Computed values

r2SCAN predicts that WMoAgAl5 (P4/mmm) has a bulk modulus K of 157 GPa.

r2SCAN predicts that AuZnAs (F-43m, cubic) has a density ρ of 9.627 g/cc, a nearest-neighbor distance averaged over all atoms of 2.663 Å, a unit-cell edge length a of 6.151 Å and an average Au-site bond length (4 nearest neighbors) of 2.663 Å.

r2SCAN predicts that TiAl (P-3m1, trigonal) (2 + 2 superlattice) has a V/N of 16.7 Å³ per atom.

PBE gives rocksalt CaS (Fm-3m, cubic) (at 4 GPa) a bulk modulus K of 73 GPa. Experimentally, CaS (Fm-3m) at ambient pressure has a bulk modulus of 64 GPa.